Simulation summary

The (001) face of Sr₃Pd₂As₃ (strontium palladium arsenide) (Cmcm) (7.9 Å slab) was studied in MS1, where its DOS within ~0.2 eV of E_F equals 0.627 states/eV per atom.
The (110) surface of RuRhAlSi (F-43m) (8.3 Å film) was studied in PBEsol, where its DOS within ~0.2 eV of E_F equals 0.418 states/eV per atom.
Within HSE06, the (10-10) surface of EuCdSn (P63mc) (4.2 Å film) (remark: doubtful) is found to have a DOS within ~0.2 eV of E_F of 0.231 states/eV per atom.
The (110) surface of Sc5Ru4In (P4/mmm) (4.5 Å film) was studied in r²SCAN (remark: doubtful), where its DOS within ~0.2 eV of E_F equals 0.711 states/eV per atom.